Calculated properties

| formula | case | theory | result |
|---|---|---|---|
| isolated Cl⁰–As⁰ atom pair | lowest state identified, spin-unrestricted SCF | scalar-relativistic r2SCAN | expectation value of S² (1.1 Å apart) 2.01; expectation value of S² (1.2 Å apart) 2.01; expectation value of S² (1.3 Å apart) 2.01; expectation value of S² (1.4 Å apart) 2.01; expectation value of S² (1.5 Å apart) 2.01; expectation value of S² (1.6 Å apart) 2.01 |
| isolated Mn⁰–Pt⁰ atom pair | lowest state identified, spin-unrestricted SCF | scalar-relativistic r2SCAN | expectation value of S² (0.3 Å apart) 0.76; expectation value of S² (0.35 Å apart) 0.75; expectation value of S² (0.4 Å apart) 3.76; expectation value of S² (0.45 Å apart) 3.76; expectation value of S² (0.5 Å apart) 3.76; expectation value of S² (0.6 Å apart) 3.76 |
| isolated Be⁰–Ta⁰ atom pair | lowest state identified, spin-unrestricted SCF | scalar-relativistic r2SCAN | expectation value of S² (0.45 Å apart) 0.76; expectation value of S² (0.5 Å apart) 0.76; expectation value of S² (0.6 Å apart) 0.76; expectation value of S² (0.7 Å apart) 0.76; expectation value of S² (0.8 Å apart) 0.77; expectation value of S² (0.9 Å apart) 0.77 |
| isolated H⁰–I⁰ atom pair | lowest state identified, spin-unrestricted SCF | scalar-relativistic r2SCAN | expectation value of S² (0.6 Å apart) 0.00; expectation value of S² (0.7 Å apart) 0.00; expectation value of S² (0.8 Å apart) 0.00; expectation value of S² (0.9 Å apart) 0.00; expectation value of S² (1 Å apart) 0.00; expectation value of S² (1.1 Å apart) 0.00 |
| isolated Mg⁰–Pb⁰ atom pair | lowest state identified, spin-unrestricted SCF | scalar-relativistic r2SCAN | expectation value of S² (0.25 Å apart) 0.00; expectation value of S² (0.3 Å apart) 0.00; expectation value of S² (0.35 Å apart) 0.00; expectation value of S² (0.4 Å apart) 0.00; expectation value of S² (0.45 Å apart) 0.00; expectation value of S² (0.5 Å apart) 0.00 |
| isolated Cr⁰–Zr⁰ atom pair | lowest state identified, spin-unrestricted SCF | scalar-relativistic r2SCAN | expectation value of S² (0.6 Å apart) 0.00; expectation value of S² (0.7 Å apart) 0.21; expectation value of S² (0.8 Å apart) 0.07; expectation value of S² (0.9 Å apart) 0.00; expectation value of S² (1 Å apart) 0.00; expectation value of S² (1.1 Å apart) 0.00 |
| isolated Zn⁰–Zr⁰ atom pair | lowest state identified, spin-unrestricted SCF | scalar-relativistic r2SCAN | expectation value of S² (0.7 Å apart) 6.03; expectation value of S² (0.8 Å apart) 6.03; expectation value of S² (0.9 Å apart) 6.03; expectation value of S² (1 Å apart) 6.03; expectation value of S² (1.1 Å apart) 6.03; expectation value of S² (1.2 Å apart) 6.04 |
| isolated K⁰–Fe⁰ atom pair | lowest state identified, spin-unrestricted SCF | scalar-relativistic r2SCAN | expectation value of S² (1.8 Å apart) 3.86; expectation value of S² (2 Å apart) 3.88; expectation value of S² (2.2 Å apart) 3.90; expectation value of S² (2.4 Å apart) 3.95 |